DFT results

When adsorbed Al(CH3CH(CH2)CH3)2Cl on the Al–Rh-terminated (110) surface of RhAl is calculated with rev-vdW-DF2 (remark: an adsorbate has partly split), the longest carbon-hydrogen bond length in the adsorbate is 1.16 angstrom and the adsorbate Al–Cl bond length is 2.71 angstrom.